Formula; Case; Theory; e²qQ/h of ⁷³Ge [MHz]; ∫(ρ↑ − ρ↓) dV over the atom's Voronoi cell [electrons]
rutile germanium dioxide; Hg atom occupying a Ge lattice site (HgGe), charge 0, spin 1, about D2h symmetry, nucleus: Ge with 6 O at 1.84 to 1.91 Å, 3.49 Å from the atom with the most spin, mean of 4 alike; DD-PBE0 on HSE06 geometries; 25.8; 0.001